Calculated properties

Crystal, Space group, Functional, Electronic contribution to the relative permittivity at the independent-particle level, Difference in optical absorption threshold between polarizations [eV], Photovoltaic efficiency limit for an absorber thickness of 500 nm [%], Optical absorption coefficient α at 589 nm [per μm]
InSnF3, P21/c, r2SCAN with independent particles and HSE06's gap, 4.06, 0.44, 6.5, 0.00
Sb2SiS4F4, "C2, no. 5", r2SCAN+rVV10 with independent particles and HSE06's gap, 5.51, 0.70, 4.2, 0.00